Li4Ba3Sn8 (space group C2/m)
functional: r²SCAN
remark: metallic, and in good metals electrons carry most of the heat
B/G: 1.48
longitudinal wave velocity: 3.41 km/s
S-wave velocity V_S: 2.04 km/s
mean acoustic wave velocity: 2.25 km/s
θ_Debye: 219 K
κ_min: 0.45 W/(m·K)

Hf2ZrBi (space group P4/mmm)
functional: r²SCAN
reflectivity (450 nm): 53 %
reflectivity (550 nm): 52 %
reflectivity (633 nm): 48 %
reflectivity (650 nm): 49 %

NaPbSI (space group R3m)
functional: r²SCAN+rVV10
average Bader volume per Na atom: 9.7 Å³
average Bader volume per Pb atom: 26.2 Å³
average Bader volume per S atom: 34.4 Å³
average Bader volume per I atom: 46.7 Å³

C7H6CuIN4 (space group P-1)
functional: r²SCAN+rVV10
formation enthalpy: 0.02 eV atom⁻¹

CuTi4S8 (space group R-3m)
functional: r²SCAN
3d-projected electron count per Cu site in the occupied bands: 9.7
Cu 3d-band center vs. E_F (occupied states): -2.00 eV
3d-projected electron count per Ti site in the occupied bands: 2.6
3p-projected electron count per S site in the occupied bands: 4.6
S 3p-band center vs. E_F (occupied states): -3.67 eV

Cu4Au3Zn4 (space group Immm)
functional: r²SCAN
electronic DOS at the Fermi energy: 0.25 per eV per atom

MnC6O2N6H8 (space group C2/m)
functional: r²SCAN+rVV10
total magnetic moment per atom: 0.00 μ_B/atom

AcNpO4(OH)2 (space group P-1)
functional: r²SCAN
absolute value of the nuclear quadrupole coupling constant of hydrogen: 0.255 MHz
highest H NQR frequency: 0.195 MHz

Sc2PdIn (space group P4/mmm)
functional: r²SCAN
minimum Sc–In interatomic distance: 2.97 Å
minimum Sc–Pd interatomic distance: 2.97 Å

Na2PdSe2 (space group Cmc2_1)
functional: r²SCAN with spin–orbit coupling
spin splitting ΔE_VB: 4 meV
VB spin-splitting coefficient α: 0.09 eV Å
SOC-induced conduction-band spin splitting: 1 meV

Fr2KAgF6 (space group Fm-3m)
functional: r²SCAN
minimum Ag–F interatomic distance: 2.08 Å
minimum K–F interatomic distance: 2.56 Å
minimum Fr–F interatomic distance: 3.30 Å

Y2Ni4Zn5 (space group Fmmm)
functional: r²SCAN
average Bader volume per Y atom: 15.8 Å³
average Bader volume per Ni atom: 16.0 Å³
average Bader volume per Zn atom: 15.4 Å³

Sc3Ru2Ir (space group P4/mmm)
functional: r²SCAN
compression modulus: 161 GPa

schreibersite (Fe2NiP)
functional: r²SCAN
minimum Fe–P interatomic distance: 2.23 Å
minimum Ni–P interatomic distance: 2.28 Å

Ti10RhSb5 (space group I422)
functional: r²SCAN
volume per atom: 18.1 Å³/atom

Sc2AgAuSn2 (space group Pm)
functional: r²SCAN
Fermi-level DOS including spin-orbit effects: 0.07 per eV per atom